DFT results

PtTeO₄ (I-4, #82); DFT-r2SCAN; volumetric mass density: 7.170 g/cm^3; mean nearest-neighbour (NN) spacing: 1.891 Å; a: 6.434 Å; c-axis lattice parameter: 4.326 Å; mean Te-site bond distance (CN = 4): 1.871 Å
CaRh₃SiGe (P-6m2, #187); optB88-vdW (remark: doubtful); electronic DOS in a window of about ±0.2 eV centered on the Fermi energy: 0.308 states/eV per atom